{"compound": "Ca4SeS3", "space_group": "P2/c", "method": "r2SCAN meta-GGA", "Ca root mean square displacement (1D RMSD) at 0 K [Å]": 0.051, "Se root mean square displacement (1D RMSD) at 0 K [Å]": 0.042, "S root mean square displacement (1D RMSD) at 0 K [Å]": 0.052}
{"compound": "AgIn5Se4S4", "space_group": "P-42m", "method": "r2SCAN meta-GGA", "remark": "signs depend on the cell's orientation", "second harmonic generation (SHG) coefficient d14 [pm/V]": 31.5}